Computed values

orthorhombic MgCdZn2O4 (#25), neutral Zn vacancy defect, 32-atom supercell by vdW-DF-cx (remark: doubtful: the moment doesn't fit the electron count, so bands are partly filled on this k-mesh) → net spin moment of the cell 1.877 μB, largest spin moment on one atom 0.266 μB
tetragonal SrCuF4 (#140), Mn-for-Cu substitution, substituted fraction x = 1/4 by PBEsol (remark: doubtful: the moment doesn't fit the electron count, so bands are partly filled on this k-mesh) → net spin moment of the cell 6.98 μB, largest spin moment on one atom 3.771 μB